r²SCAN gives the (100) surface plane of Sc2GeTe4 (space group I-4m2) (d_slab = 8.7 Å) a mean distance to the nearest neighbour of 2.800 Å, a distance between the film's outermost nuclei of 6.931 Å and a shortest distance between two atoms of 2.669 Å.
HSE06+D3(BJ) predicts that a sheet of HfPt4S2Se8 (space group Cm) (1 layer) has a calculated smallest direct gap of 1.616 eV.